1. Ca atom dissolved interstitially in amorphous Zn2SiO4, charge +2, mean over cells: r2SCAN (remark: a learned potential made the glass) Bader charge of Ca at the migration saddle point 1.58 e, saddle-point net spin moment for migration 0.0 μB, first-neighbor distance of Ca at the saddle point for migration 2.16 angstrom, strain energy of the glass at the transition state of migration 3.49 eV
2. IrSi (space group Pnma), vacancy-assisted Ca migration, on Si's site, paired with a vacancy of Si, axes b < a < c: r2SCAN Bader atomic charge of calcium in the transition-state configuration 1.28 e, μ(Ca) at the transition state 0 μB, V_rel (saddle point) 9.2 Å3, d_min(Ca-Ir) at the TS 2.59 angstrom, d_min(Ca-Si) at the TS 2.79 angstrom
3. PtAl2 (space group Fm-3m), vacancy-assisted Ca migration, on Al's site, paired with a vacancy of Al: r2SCAN Bader atomic charge of calcium in the transition-state configuration 1.34 e, μ(Ca) at the transition state 0 μB, V_rel (saddle point) 9.1 Å3, d_min(Ca-Pt) at the TS 2.68 angstrom, d_min(Ca-Al) at the TS 3.08 angstrom
4. Ca atom dissolved interstitially in amorphous Ta3N5, charge +2, mean over cells' lowest sites: r2SCAN (remark: a learned potential made the glass) Bader charge on the Ca atom 1.57 e, net magnetic moment (spin) 0.0 μB
5. cubic Y2O3 (space group Ia-3), complex of a Ca dopant on an Y site and a vacant O site, charge -1, on the Y site with 6 O at 2.28 Å, atom: Ca with 5 O at 2.33 to 2.37 Å, part of the defect: r2SCAN (remark: leaves out electrons in basins with no nucleus) ground-state Bader charge of Ca 1.50 e
6. MoSi2 (space group I4/mmm), Ca dopant on a Mo site: r2SCAN Bader charge on Ca 1.10 e, local magnetic moment on Ca 0 μB, relaxation volume ΔV_rel 13.4 Å3, closest Ca-Si contact 2.71 angstrom, closest Ca-Mo contact 3.20 angstrom
7. ZrN (space group Fm-3m), vacancy-assisted Ca migration, on Zr's site, paired with a vacancy of Zr: r2SCAN net atomic charge of Ca from Bader analysis, lowest-energy state 1.34 e, magnetic moment of Ca in the lowest-energy state 0 μB, defect relaxation volume in the ground state -0.2 Å3, nearest calcium-nitrogen separation in the lowest-energy state 2.36 angstrom
8. single Ca atom on freestanding 1T-PtS2 monolayer with one S vacancy in the top S layer, where it lands from above: r²SCAN+rVV10 Bader charge on the Ca atom 1.51 e, Hirshfeld moment on Ca 0.13 μB, net magnetic moment (spin) 2 μB, shortest Ca–Pt distance d_min 2.85 angstrom
9. lone Ca adatom on a suspended 1H-MoS2 sheet, one layer thick, with a 21.8° tilt boundary of pentagons and heptagons with Mo-Mo bonds, where it lands: r²SCAN+rVV10 Bader charge on the Ca atom 1.52 e, Hirshfeld moment on Ca 0.00 μB, net magnetic moment (spin) 0.0 μB, shortest Ca–S distance d_min 2.67 angstrom, shortest Ca–Mo distance d_min 3.20 angstrom